Relaxed structures from a DFT study of a Si vacancy near the interface of HfO2/SiO2 on Si(110)

They can include metastable forms and reference structures, such as a clean host or a free molecule. Learned potentials proposed many of the starting structures, and made any amorphous part.

A periodic cell (H8Hf68O260Si243, charge -2), relaxed in HSE06:
579
Lattice="10.8885 11.549 0 -10.8885 11.549 0 -0.6497 0.8591 35.8661" pbc="T T T"
Si 2.377 5.854 0.226
Si 2.38 17.405 0.224
Si -2.89 6.009 0.335
Si -4.207 7.983 0.328
Si 6.705 7.973 0.312
Si -8.361 9.856 0.321
Si 2.53 9.862 0.279
Si -2.886 17.54 0.348
Si 1.153 7.911 0.359
Si -3.009 10.044 0.383
Si 7.896 10.04 0.374
Si -4.154 15.507 0.421
Si 6.757 15.511 0.399
Si 1.149 19.453 0.369
Si -8.326 13.679 0.539
Si 2.581 13.685 0.501
Si 1.088 3.942 0.594
Si 1.218 11.776 0.593
Si -4.416 11.932 0.57
Si 6.492 11.932 0.556
Si -2.804 13.595 0.568
Si 8.106 13.596 0.57
Si 1.096 15.486 0.583
Si -9.67 11.759 0.691
Si 3.906 5.955 2.126
Si 3.907 17.515 2.126
Si 5.288 7.897 2.222
Si 3.877 9.795 2.247
Si -1.577 5.986 2.324
Si -5.617 7.919 2.251
Si -0.193 7.923 2.32
Si -7.042 9.806 2.314
Si -1.59 9.859 2.314
Si -5.575 15.597 2.337
Si 5.336 15.621 2.308
Si -1.573 17.521 2.333
Si -0.188 19.466 2.335
Si -1.561 21.416 2.302
Si -5.736 11.754 2.449
Si 5.168 11.753 2.425
Si 3.921 13.726 2.407
Si -1.453 2.089 2.468
Si -0.215 4.059 2.501
Si -0.142 11.721 2.483
Si -1.479 13.643 2.471
Si -7.007 13.709 2.467
Si -0.213 15.598 2.487
Si -0.117 0.169 2.629
Si 2.569 5.975 4.152
Si -4.323 7.91 4.235
Si 1.175 7.888 4.236
Si 6.608 7.89 4.19
Si 2.556 9.789 4.22
Si 7.986 9.803 4.228
Si 2.571 17.542 4.152
Si -2.916 6.011 4.258
Si -8.363 9.818 4.31
Si -2.933 9.816 4.255
Si -4.305 11.732 4.311
Si 1.238 11.731 4.329
Si 6.635 11.73 4.257
Si -2.943 13.657 4.307
Si 2.531 13.706 4.295
Si 7.973 13.668 4.285
Si -4.282 15.599 4.297
Si 1.196 15.636 4.339
Si 6.65 15.618 4.253
Si -2.915 17.524 4.262
Si 1.17 19.448 4.26
Si 1.186 4.077 4.36
Si -8.389 13.679 4.38
Si -9.714 11.73 4.584
Si 3.907 5.972 6.12
Si 5.274 7.88 6.12
Si 3.937 9.808 6.139
Si 3.91 17.525 6.12
Si -1.544 2.113 6.203
Si -1.533 5.974 6.164
Si -5.687 7.939 6.169
Si -0.165 7.889 6.172
Si -1.544 9.807 6.17
Si -5.687 11.744 6.217
Si -0.181 11.737 6.181
Si 5.282 11.742 6.163
Si -1.536 13.673 6.207
Si 3.937 13.68 6.172
Si -5.68 15.557 6.205
Si -0.181 15.612 6.245
Si 5.282 15.612 6.157
Si -1.533 17.541 6.168
Si -0.16 19.452 6.199
Si -1.553 21.368 6.163
Si -0.177 4.05 6.272
Si -7.091 9.851 6.302
Si -7.088 13.641 6.329
Si 10.666 11.736 6.55
Si -4.288 7.884 8.045
Si 6.609 7.883 8.046
Si 1.229 11.739 8.037
Si -2.91 5.984 8.056
Si 2.571 5.963 8.078
Si 1.23 7.903 8.069
Si -2.931 9.809 8.084
Si 2.582 9.819 8.069
Si 7.989 9.781 8.082
Si -4.282 11.747 8.098
Si 6.663 11.743 8.059
Si -2.907 13.669 8.127
Si 2.573 13.673 8.083
Si 8.014 13.687 8.128
Si -4.26 15.597 8.078
Si 6.64 15.591 8.077
Si -2.908 17.521 8.061
Si 2.574 17.501 8.076
Si 1.256 19.447 8.091
Si 1.236 4.039 8.174
Si -8.542 9.974 8.243
Si -8.539 13.515 8.245
Si 1.211 15.588 8.152
Si -10.385 11.731 8.998
Si -1.241 1.961 9.835
Si -1.295 21.522 9.795
Si -1.465 5.997 9.902
Si -0.189 11.724 9.873
Si -1.466 17.536 9.911
Si -0.151 19.461 9.948
Si -0.183 4.061 10.045
Si 3.919 5.926 10.036
Si -5.646 7.884 9.957
Si -0.139 7.919 9.969
Si 5.251 7.873 9.959
Si -6.996 9.803 10.032
Si -1.535 9.816 9.981
Si 3.926 9.822 10.021
Si -5.654 11.748 10.002
Si 5.287 11.745 9.956
Si -7.008 13.701 10.021
Si -1.483 13.662 10.022
Si 3.91 13.674 10.019
Si -5.582 15.568 10.011
Si 5.316 15.572 10.011
Si 3.925 17.468 10.03
Si -0.161 15.608 10.076
Si -9.721 11.718 11.411
Si 6.781 7.925 11.725
Si 8.172 9.857 11.744
Si 1.138 11.725 11.748
Si 6.936 15.514 11.746
Si -2.792 5.985 11.78
Si -4.172 7.861 11.763
Si 6.754 11.761 11.776
Si 8.248 13.557 11.801
Si -8.511 13.692 11.842
Si -4.026 15.57 11.794
Si -2.797 17.543 11.787
Si 1.26 19.412 11.844
Si 1.255 7.859 11.867
Si -2.864 9.82 11.934
Si -4.237 11.762 11.866
Si 2.392 13.706 11.852
Si 2.544 5.923 11.981
Si 2.532 9.836 11.951
Si -8.366 9.851 11.96
Si -2.79 13.595 11.976
Si 2.56 17.482 11.979
Si 1.036 4.046 12.088
Si 1.053 15.607 12.118
Si -10.971 11.704 13.45
Si 5.237 11.964 13.532
Si -5.507 15.631 13.51
Si 5.453 15.608 13.488
Si 5.439 8.019 13.621
Si -5.753 11.97 13.621
Si -7.062 13.889 13.594
Si 3.901 13.863 13.566
Si -5.485 7.991 13.65
Si -6.794 9.89 13.719
Si 4.138 9.925 13.69
Si -0.13 11.693 13.685
Si -0.069 19.325 13.736
Si -1.365 21.248 13.702
Si -1.594 5.967 13.776
Si 4.107 6.009 13.758
Si -0.078 7.767 13.762
Si -1.4 9.671 13.82
Si -1.594 17.539 13.779
Si 4.129 17.516 13.756
Si -1.624 1.863 13.983
Si -0.429 3.961 14.096
Si -1.656 13.439 14.087
Si -0.434 15.532 14.118
O -9.648 11.87 14.495
O 1.228 11.829 14.67
H 5.92 12.202 14.806
H -2.572 6.176 14.881
O -4.514 8.321 14.941
H -5.049 12.223 14.881
H -2.565 17.745 14.891
O 6.355 8.343 14.954
O 3.374 14.282 15.112
O -7.589 14.355 15.129
O -2.144 20.963 15.147
O 0.827 7.797 15.174
O -5.234 15.508 15.183
O 5.703 15.475 15.167
O 0.809 19.344 15.168
O 3.556 5.509 15.271
O -2.124 9.33 15.277
O -7.015 9.599 15.35
O 3.883 9.75 15.326
O 8.315 12.966 15.307
O 3.575 16.98 15.253
O -2.623 13.018 15.393
O 0.229 4.198 15.632
O 0.254 15.765 15.638
Si 4.181 15.546 15.805
Si -6.756 15.605 15.816
Si -3.608 9.222 15.909
Si 7.311 9.251 15.872
O -4.027 10.782 16.109
O 6.867 10.794 16.134
Si -9.623 11.562 16.067
Si 1.254 11.515 16.236
O 0.426 21.742 16.252
O 0.432 10.136 16.413
Si 0.941 8.606 16.549
Si 0.881 20.215 16.508
Si -3.257 12.128 16.605
Si 7.671 12.145 16.565
Si -7.471 9.905 16.839
Si 3.465 9.907 16.848
O -8.178 11.36 16.761
O 2.697 11.335 16.928
O -10.319 12.722 16.902
O 0.515 12.686 17.007
O 2.45 8.665 17.133
Si -0.146 4.459 17.163
Si -0.113 16.046 17.168
O 2.352 20.27 17.185
O -1.501 5.34 17.348
O -3.711 8.496 17.341
O 7.278 8.495 17.298
O -6.814 15.499 17.413
O 4.102 15.455 17.405
O -1.46 16.937 17.354
O -4.333 12.961 17.517
O 6.61 13.012 17.472
O -2.092 11.648 17.635
O 8.833 11.676 17.605
O -0.12 19.67 17.634
O 0.003 7.993 17.688
O -0.46 3.121 18.012
O 1.032 5.218 17.985
O -0.452 14.719 18.024
O 1.082 16.799 17.967
O -6.415 9.939 18.07
O 4.539 9.906 18.066
Si 0.521 1.891 18.321
Si 0.49 13.477 18.383
O -3.832 5.885 18.648
O -3.818 17.437 18.621
Si -2.242 5.747 18.696
Si -2.23 17.303 18.699
O -8.928 13.848 18.968
O 1.944 13.869 18.994
O -1.897 7.328 19.128
Si -4.353 13.352 19.092
Si 6.548 13.371 19.057
Hf -4.012 19.496 19.108
Hf -4.024 7.942 19.16
Si -0.39 7.982 19.226
O -1.895 18.876 19.162
Si -0.409 19.58 19.193
O -3.574 14.721 19.334
O 7.332 14.731 19.338
Hf -7.226 15.259 19.307
Hf 3.667 15.267 19.305
Hf -1.745 11.127 19.475
Hf 9.135 11.149 19.452
O -0.052 0.966 19.565
Si 1.233 5.502 19.584
O 4.796 7.913 19.645
Si -6.665 9.502 19.624
Si 4.235 9.483 19.619
O -0.089 12.566 19.63
Si 1.266 17.118 19.563
O -6.106 7.929 19.653
O -5.861 13.603 19.738
O 5.036 13.619 19.707
O 2.818 5.545 19.808
O 7.717 9.635 19.838
O 2.852 17.134 19.806
O -3.151 9.623 19.874
O 7.278 12.173 19.922
O 0.616 18.572 19.913
O 0.568 6.938 19.996
O -0.495 9.421 19.961
O -3.597 12.171 19.961
O -0.517 21 19.961
O -1.887 5.002 20.091
O -8.148 9.805 20.134
O 2.744 9.792 20.105
O -1.892 16.535 20.084
O 0.57 4.329 20.474
O 0.584 15.972 20.465
O -5.867 16.338 20.483
O 5.021 16.33 20.494
Hf -3.89 4.562 20.716
O 5.231 10.145 20.703
O -5.638 10.158 20.684
Hf -3.892 16.108 20.71
O -4.196 6.728 21.01
Hf -9.276 13.018 21.037
Hf 1.628 13.011 21.049
O -4.182 18.275 20.992
O -7.883 14.492 21.105
O 3.017 14.496 21.102
Hf 4.507 6.649 21.394
Hf 4.484 18.196 21.392
Hf 6.92 10.77 21.549
O -1.836 11.287 21.519
O 9.038 11.308 21.504
Hf -3.966 10.771 21.574
O -7.72 12.034 21.776
O 3.191 12.03 21.77
Hf -0.79 4.662 21.916
Hf 4.606 13.655 21.947
Hf -0.788 16.224 21.913
O 3.102 7.968 22.007
O -10.171 11.202 21.977
O 0.739 11.201 21.973
Hf -6.296 13.648 21.953
O 3.088 19.519 22.02
O -1.348 7.459 22.107
Hf -8.406 10.003 22.132
Hf 2.5 9.997 22.114
O -4.499 14.618 22.055
O 6.399 14.616 22.057
O -1.334 19.004 22.091
Hf -0.891 9.436 22.224
Hf -0.898 20.993 22.207
O -2.811 5.036 22.516
O -2.811 16.585 22.513
O -3.1 20.767 22.55
O -3.101 9.222 22.591
O -5.231 12.004 22.617
O 5.675 12.011 22.611
O -1.439 2.886 22.7
O -1.433 14.441 22.691
O 1.016 2.15 22.808
O 3.412 5.584 22.779
Hf -3.162 7.13 22.806
O 1.023 13.707 22.803
O 3.4 17.135 22.782
Hf -3.151 18.683 22.786
O 0.96 8.785 22.924
O 0.945 20.338 22.935
O 0.527 5.558 22.97
O 0.518 17.11 22.989
O -5.289 7.403 23.098
O 5.612 7.401 23.089
Hf -0.745 12.432 23.219
Hf 10.141 12.429 23.228
Hf 1.792 6.982 23.431
Hf 1.781 18.537 23.444
O 3.793 10.021 23.742
O -7.131 14.436 23.705
O 3.763 14.441 23.698
Hf -3.309 14.457 23.739
O -7.105 10.023 23.753
Hf 7.578 14.456 23.751
O -1.086 10.5 23.885
O -2.652 12.534 23.862
O 8.243 12.536 23.897
O -1.111 22.041 23.875
O -4.915 16.233 24.447
O 5.974 16.233 24.452
Hf -6.879 16.381 24.514
Hf 4.009 16.387 24.514
Hf -6.016 8.492 24.615
Hf 4.882 8.491 24.608
O -4.614 10.124 24.635
O 6.285 10.125 24.628
Hf -5.922 11.68 24.569
Hf 4.971 11.678 24.558
O -2.567 6.712 24.75
Hf -8.98 13.838 24.724
Hf 1.913 13.844 24.72
O -2.561 18.286 24.745
O 3.333 7.116 24.821
O -4.83 13.416 24.8
O 6.055 13.418 24.805
O 3.325 18.663 24.831
O -10.688 12.691 25.004
O 0.199 12.708 24.995
O 3.132 12.329 25.245
O 2.088 4.27 25.256
O -7.759 12.327 25.255
O 2.091 15.823 25.256
O 0.689 6.793 25.353
Hf -2.615 10.527 25.399
Hf 8.278 10.545 25.409
O 0.683 18.354 25.365
O -2.943 15.073 25.64
O -2.946 3.52 25.651
Hf -3.752 5.445 26.015
O -5.033 7.087 26.001
O -1.217 9.182 25.976
Hf -3.744 17.001 26.001
O -5.031 18.637 25.993
O -1.196 20.762 25.999
Hf -1.093 7.31 26.11
Hf -1.095 18.885 26.118
O -1.985 12.012 26.454
O 8.903 12.022 26.478
O 3.889 5.41 26.645
O -6.395 9.228 26.592
O 4.494 9.227 26.58
O -5.648 11.807 26.636
O 5.238 11.804 26.626
O 3.892 16.959 26.649
Hf -4.453 13.903 26.74
Hf 6.439 13.89 26.75
Hf 1.755 5.668 26.793
Hf 1.754 17.222 26.795
O -9.291 13.601 26.886
O 1.6 13.604 26.877
Hf -0.096 12.077 27.04
O -3.535 9.866 27.077
O 7.353 9.867 27.079
Hf -10.982 12.074 27.058
O -6.483 14.115 27.215
O 4.409 14.109 27.22
O -2.307 6.125 27.323
O -2.308 17.684 27.319
Hf 4.444 7.337 27.449
O -9.158 10.835 27.381
O 1.725 10.837 27.369
Hf -7.642 12.353 27.415
Hf 3.244 12.353 27.405
O -4.664 15.832 27.401
O 6.228 15.818 27.416
Hf -6.444 7.338 27.459
O 0.147 4.683 27.576
O 2.431 7.539 27.6
O 0.143 16.238 27.575
O 2.431 19.085 27.613
Hf -5.187 10.208 27.912
Hf 5.696 10.209 27.904
O -0.144 7.429 27.979
O -0.149 18.986 27.992
Hf 1.105 9.04 28.273
Hf 1.109 20.592 28.29
Hf -6.487 15.739 28.437
Hf 4.397 15.738 28.434
O -0.425 1.77 28.482
O 2.463 4.551 28.468
O -0.5 10.466 28.492
O -4.053 13.195 28.507
O 6.844 13.153 28.507
O -0.432 13.32 28.463
O 2.457 16.101 28.467
O -0.486 22.022 28.523
Hf 1.036 3.054 28.71
Hf 1.029 14.604 28.701
O -5.566 8.508 28.937
O 5.317 8.509 28.926
Hf -1.126 5.681 28.986
O -6.608 11.439 29.017
O 4.274 11.438 29.006
Hf -1.132 17.233 28.987
O -5.994 17.62 29.025
O 4.894 17.618 29.031
O -8.266 13.377 29.271
O 2.616 13.38 29.264
O -2.632 4.616 29.727
O -2.847 11.305 29.668
O 8.066 11.292 29.712
O -2.648 16.179 29.733
Si -1.379 10.661 29.853
Si -1.348 22.215 29.893
Si -3.581 12.716 29.963
Si 7.312 12.698 29.974
O 0.193 4.355 30.14
O 1.724 8.95 30.077
O 0.18 15.895 30.136
O 1.737 20.512 30.093
O -6.235 14.847 30.346
O 4.663 14.844 30.335
O -1.666 9.199 30.377
O -1.605 20.753 30.43
O -1.184 6.761 30.638
Hf -5.547 7.233 30.644
Hf 5.347 7.237 30.634
Hf -6.798 12.687 30.605
Hf 4.088 12.688 30.592
O -2.563 13.753 30.638
O -1.187 18.303 30.646
O 8.318 13.744 30.651
O -0.486 11.518 30.881
O -4.871 12.465 30.893
O 6.013 12.451 30.892
O -0.452 23.075 30.916
O -3.685 7.585 31.033
O -3.68 19.163 31.004
Si -2.725 3.748 31.078
Si -2.733 15.302 31.079
Si -2.122 7.922 31.225
Si -2.116 19.469 31.237
O -6.913 8.4 31.395
O 3.969 8.394 31.375
Si 2.377 8.492 31.505
Si 2.384 20.054 31.524
O 0.431 2.341 31.658
Si 0.047 3.92 31.716
O 0.401 13.881 31.659
Si 0.036 15.464 31.713
Si -5.716 15.603 31.745
Si 5.178 15.601 31.734
O 4.822 17.148 31.703
O -6.051 17.155 31.703
O 1.768 7.059 31.942
O -4.117 15.45 31.884
O 6.778 15.467 31.876
O 1.771 18.62 31.951
O -1.507 4.098 32.107
O 3.281 11.792 32.133
O -1.515 15.653 32.109
O -7.582 11.794 32.165
Si -11.093 12.48 32.181
Si -0.246 12.464 32.153
O 1.092 4.681 32.675
O 1.985 9.536 32.655
O 1.091 16.229 32.66
O 1.994 21.1 32.676
O -1.922 8.322 32.776
O 4.425 14.673 32.847
O -1.952 19.837 32.8
O -6.48 14.691 32.866
O -1.625 12.667 32.964
O 9.32 12.699 33.006
O 0.85 11.801 33.113
Si 1.261 6.213 33.214
Si 2.268 11.042 33.153
Si -8.597 11.05 33.191
O -10.003 11.834 33.158
Si 1.266 17.757 33.212
O -0.218 6.616 33.684
O -0.212 18.159 33.686
Si -1.334 7.682 34.117
Si -1.337 19.207 34.134
O 2.239 6.428 34.502
Si -1.941 12.702 34.546
Si -6.551 14.626 34.502
Si 4.359 14.62 34.483
O 2.243 17.967 34.502
Si 8.956 12.694 34.576
O 2.72 10.94 34.713
O -8.16 10.937 34.756
O -2.5 6.913 34.921
O -2.733 11.338 34.937
O 8.128 11.333 34.898
O -2.483 18.416 34.944
H -5.753 8.808 34.998
O -0.633 8.831 35.011
H 5.172 8.802 34.973
O -5.86 13.256 35.035
O 5.042 13.25 35.023
O -2.751 14.043 34.973
O 8.153 14.048 34.971
O -8.088 14.618 34.998
O 2.816 14.627 34.96
O -5.789 15.973 35.003
O 5.128 15.963 34.98
O -0.643 20.365 35.024
H -0.495 4.625 35.313
O -0.513 12.791 35.251
H -0.488 16.173 35.302
O -0.56 1.176 35.385
